Calculated properties

With PET-OMat-S (machine-learned potential), we obtain for a MgSc₂Ge₂(101) slab in P4/mbm, #127 (12.0 Å film) a surface energy σ of 1.40 J/m².
With r2SCAN+SOC, we obtain for the (11-20) surface of In5Te2SeS2 in R-3m (8.3 Å film) (remark: doubtful: it includes the strain energy of another functional's geometry) a surface energy σ of 0.21 J/m².
With hybrid DFT (HSE06), we obtain for the (100) surface of Cs2SnBr4I2 in I4/mmm (4.0 Å film) a surface energy σ of 0.08 J/m².
With DFT (PBEsol), we obtain for a CoCuSn₂(10-10) slab in P-3m1, #164 (6.9 Å film) a surface energy σ of 1.22 J/m².
Calculations on a LaFeGe₃(100) slab in I4mm, #107 (8.6 Å film) with DFT (PBEsol) yield a surface energy σ of 1.27 J/m².
With DFT (PBEsol), we obtain for a PdNi₅(10-10) slab in P-3m1, #164 (4.4 Å film) a surface energy σ of 2.37 J/m².
Calculations on a beta-WB(100) slab in Cmcm, #63 (7.9 Å film) with r2SCAN+rVV10 yield a surface energy σ of 4.22 J/m².
With DFT (LDA), we obtain for the (100) surface of InGaN2 in Pmc21 (8.3 Å film) (remark: doubtful: it includes the strain energy of another functional's geometry) a surface energy σ of 1.76 J/m².
Calculations on a Zr₅MoRh₄(110) slab in P4/mmm, #123 (9.3 Å film) with DFT (LDA) (remark: doubtful: it includes the strain energy of another functional's geometry) yield a surface energy σ of 1.94 J/m².
With DFT (PBEsol), we obtain for a Ti₂In₂N(10-11) slab in R-3m, #166 (5.4 Å film) a surface energy σ of 1.74 J/m².
Calculations on a Zn₃S₂Se(110) slab in Cmc2₁, #36 (3.8 Å film) with DFT (PBEsol) yield a surface energy σ of 0.37 J/m².
Calculations on a Ti₅Co(10-10) slab in P6₃/mmc, #194 (9.4 Å film) with WC (remark: doubtful: it includes the strain energy of another functional's geometry) yield a surface energy σ of 2.06 J/m².
With PET-OMat-S (machine-learned potential), we obtain for a MoPtNi₂(100) slab in I4/mmm, #139 (5.6 Å film) a surface energy σ of 2.44 J/m².
Calculations on a W₃Al₈(100) slab in C2/m, #12 (13.4 Å film) with DFT (PBEsol) yield a surface energy σ of 2.49 J/m².
With DFT (r2SCAN), we obtain for the (100) surface of MoCo2Ni in I-4m2 (5.3 Å film) a surface energy σ of 2.83 J/m².
With DFT (r2SCAN), we obtain for an Ag₃Cu(100) slab in P4/nmm, #129 (8.5 Å film) a surface energy σ of 1.20 J/m².
With HSEsol, we obtain for a Ti₄IrAu(110) slab in P4/mmm, #123 (6.4 Å film) (remark: doubtful: it includes the strain energy of another functional's geometry) a surface energy σ of 2.40 J/m².
Calculations on a RbSnCl₃(100) slab in P2₁/m, #11 (10.9 Å film) with OFR2 yield a surface energy σ of 0.15 J/m².
With DFT (r2SCAN), we obtain for a TiAu₂Al(110) slab in Fm-3m, #225 (4.5 Å film) a surface energy σ of 1.29 J/m².
Calculations on a Rh₃Zn₂Sb(11-20) slab in P-3m1, #164 (6.5 Å film) with DFT (r2SCAN) yield a surface energy σ of 1.33 J/m².
With DFT (r2SCAN), we obtain for the (010) surface of RuAl2 in Fddd (12.0 Å film) a surface energy σ of 2.59 J/m².
Calculations on a Ti₂Fe₃Sb₂(11-20) slab in R3m, #160 (10.4 Å film) with r2SCAN+rVV10 (remark: doubtful: it includes the strain energy of another functional's geometry) yield a surface energy σ of 2.25 J/m².
Calculations on a BaGa₂Ge₂(10-11) slab in P-3m1, #164 (10.0 Å film) with TM (remark: doubtful: it includes the strain energy of another functional's geometry) yield a surface energy σ of 0.44 J/m².
Calculations on a TiW(110) slab in Cmme, #67 (6.4 Å film) with DFT (r2SCAN) yield a surface energy σ of 2.93 J/m².
With PET-OMat-S (machine-learned potential), we obtain for the (11-20) surface of YCu3P2 in P-3m1 (5.9 Å film) a surface energy σ of 1.00 J/m².
Calculations on a Sc₆IrCo₅(010) slab in Cmmm, #65 (19.7 Å film) with r2SCAN+rVV10 (remark: doubtful: it includes the strain energy of another functional's geometry) yield a surface energy σ of 2.08 J/m².
Calculations on a LaZrSi(100) slab in P4/nmm, #129 (8.5 Å film) with DFT (PBEsol) yield a surface energy σ of 1.32 J/m².
Calculations on a Hf₃PtAl₃Ge₂(10-10) slab in P-62m, #189 (5.9 Å film) with SevenNet-0 (machine-learned potential) yield a surface energy σ of 1.43 J/m².
Calculations on a SbAlTe₃(001) slab in P-1, #2 (21.5 Å film) with revTPSS (remark: doubtful: it includes the strain energy of another functional's geometry) yield a surface energy σ of 0.06 J/m².
Calculations on an ordered Hg₀.₆Zn₀.₄Te(100) slab in I-4m2, #119 (8.9 Å film) with HISS (remark: doubtful: it includes the strain energy of another functional's geometry) yield a surface energy σ of 0.21 J/m².
Calculations on the (100) surface of Ga2BN2P in Imm2 (6.4 Å film) with PBEsol+D3(BJ) (remark: doubtful: it includes the strain energy of another functional's geometry) yield a surface energy σ of 1.73 J/m².
With DFT (r2SCAN), we obtain for the (010) surface of V5Si in Cmmm (12.2 Å film) a surface energy σ of 3.10 J/m².